According to r²SCAN, CrO₃Pb (space group Fd-3m) has an atomic volume of 12.4 Å³ per atom.

According to HSE, BaH₃Na (space group I4/mcm) has a calculated smallest direct band-gap energy E_g,dir of 3.29 eV.